DFT results

nitrogen dangling bond with two Si neighbours and one Ga neighbour plus an added H atom, near the interface of Si3N4 grown on the polar faces of GaN, 1.3 Å inside the a-Si3N4 layer, measured from interface 1 with the Ga-face (0001) of GaN by r²SCAN (remark: one site in one model; a lower structure may be missing; not checked against measurements) => binding energy relative to an isolated H atom with the Fermi level at midgap of GaN (positive = bound) 3.81 eV, H binding energy relative to the gas-phase atom (positive when bound, electron chemical potential at the GaN CBM) 2.62 eV